Simulation summary

MoO₆Sr₂Zn [P2₁/c]
functional: r2SCAN
density of states effective mass for electrons: 3.6 m_e
electron effective density of states (Nc) at room temperature: 1.7e+20 cm⁻³
energy separation to the next conduction band: 0.00 eV
effective mass of a hole (m*_h): 1.1 m_e
hole DOS effective mass: 4.0 m_e
300 K effective density of valence-band states N_V: 2e+20 cm⁻³

Br₆CsK₂Na₃ [C2/m]
functional: r2SCAN+rVV10
density of states effective mass for electrons: 0.36 m_e
electron effective density of states (Nc) at room temperature: 5.4e+18 cm⁻³
energy separation to the next conduction band: 0.94 eV
effective mass of a hole (m*_h): 2.5 m_e
hole DOS effective mass: 4.5 m_e
300 K effective density of valence-band states N_V: 2.4e+20 cm⁻³

K2CaGeCl6 [R3]
functional: r2SCAN+rVV10
density of states effective mass for electrons: 3.4 m_e
electron effective density of states (Nc) at room temperature: 1.6e+20 cm⁻³
energy separation to the next conduction band: 0.09 eV
effective mass of a hole (m*_h): 1.9 m_e
hole DOS effective mass: 1.8 m_e
300 K effective density of valence-band states N_V: 5.9e+19 cm⁻³

Cs₅NpS₆ [C2/m]
functional: r2SCAN+rVV10
density of states effective mass for electrons: 29 m_e
electron effective density of states (Nc) at room temperature: 3.9e+21 cm⁻³
energy separation to the next conduction band: 0.39 eV
effective mass of a hole (m*_h): 4.2 m_e
hole DOS effective mass: 8.7 m_e
300 K effective density of valence-band states N_V: 6.4e+20 cm⁻³

K6U5V2O23 [P21/c]
functional: r2SCAN
density of states effective mass for electrons: 27 m_e
electron effective density of states (Nc) at room temperature: 3.5e+21 cm⁻³
energy separation to the next conduction band: 0.00 eV
effective mass of a hole (m*_h): 5.4 m_e
hole DOS effective mass: 5.0 m_e
300 K effective density of valence-band states N_V: 2.8e+20 cm⁻³

C₃H₆KO₇P [P2₁2₁2₁]
functional: r2SCAN+rVV10
density of states effective mass for electrons: 14 m_e
electron effective density of states (Nc) at room temperature: 1.3e+21 cm⁻³
energy separation to the next conduction band: 0.00 eV
effective mass of a hole (m*_h): 14 m_e
hole DOS effective mass: 15 m_e
300 K effective density of valence-band states N_V: 1.4e+21 cm⁻³

Ag₂CdCl₄ [I4̄2m]
functional: r2SCAN+rVV10
density of states effective mass for electrons: 0.36 m_e
electron effective density of states (Nc) at room temperature: 5.5e+18 cm⁻³
energy separation to the next conduction band: 3.21 eV
effective mass of a hole (m*_h): 2.8 m_e
hole DOS effective mass: 4.1 m_e
300 K effective density of valence-band states N_V: 2.1e+20 cm⁻³

FLaO₃Se [P2₁/c]
functional: r2SCAN
density of states effective mass for electrons: 10 m_e
electron effective density of states (Nc) at room temperature: 8.5e+20 cm⁻³
energy separation to the next conduction band: 0.00 eV
effective mass of a hole (m*_h): 17 m_e
hole DOS effective mass: 6.5 m_e
300 K effective density of valence-band states N_V: 4.2e+20 cm⁻³

C22H18Cl2N2Pd [P-1]
functional: r2SCAN+rVV10
density of states effective mass for electrons: 14 m_e
electron effective density of states (Nc) at room temperature: 1.4e+21 cm⁻³
energy separation to the next conduction band: 0.17 eV
effective mass of a hole (m*_h): 19 m_e
hole DOS effective mass: 13 m_e
300 K effective density of valence-band states N_V: 1.2e+21 cm⁻³

F₈Hg₂PdTl [P1̄]
functional: r2SCAN
density of states effective mass for electrons: 5.3 m_e
electron effective density of states (Nc) at room temperature: 3e+20 cm⁻³
energy offset of the next same-spin conduction band: 0.07 eV
effective mass of a hole (m*_h): 2.5 m_e
hole DOS effective mass: 3.0 m_e
300 K effective density of valence-band states N_V: 1.3e+20 cm⁻³

BrH phase III
functional: r2SCAN+rVV10
density of states effective mass for electrons: 0.42 m_e
electron effective density of states (Nc) at room temperature: 6.9e+18 cm⁻³
energy separation to the next conduction band: 0.30 eV
effective mass of a hole (m*_h): 1.4 m_e
hole DOS effective mass: 1.9 m_e
300 K effective density of valence-band states N_V: 6.8e+19 cm⁻³

Cl₂Cs₆I₂S [C2/m]
functional: r2SCAN+rVV10
density of states effective mass for electrons: 0.52 m_e
electron effective density of states (Nc) at room temperature: 9.4e+18 cm⁻³
energy separation to the next conduction band: 1.47 eV
hole DOS effective mass: 32 m_e
300 K effective density of valence-band states N_V: 4.6e+21 cm⁻³
splitting of the top two valence bands: 0.00 eV